{"formula": "Sr2Ru2O7", "sg": "Cmc21", "xc": "HSE06 hybrid DFT", "calculated least direct gap [eV]": 2.08}
{"formula": "Cd₂Ge₂As₃P", "sg": "C2, #5", "xc": "r2SCAN+rVV10", "lattice thermal conductivity along a at 300 K by the Boltzmann equation in r2SCAN [W/(m K)]": 6.86, "lattice thermal conductivity along b at 300 K by the Boltzmann equation in r2SCAN [W/(m K)]": 7.31, "lattice thermal conductivity along c at 300 K by the Boltzmann equation in r2SCAN [W/(m K)]": 7.29, "free path beyond which half of the heat is carried at 300 K by the Boltzmann equation in r2SCAN [nm]": 219.8, "mean lattice thermal conductivity with one isotope of each element at 300 K by the Boltzmann equation in r2SCAN [W/(m K)]": 7.26, "share of the heat-carrying phonons' scattering that is by four-phonon collisions at 300 K by the Boltzmann equation in r2SCAN [%]": 12.8}
{"formula": "Be₄Ti₅B₈O₂₆", "sg": "I4̄, #82", "xc": "r2SCAN+U", "net magnetic moment [μB/atom]": 0.00}
{"formula": "TiGeVO₆", "sg": "Pna2₁, #33", "xc": "r2SCAN+U", "bulk modulus [GPa]": 240}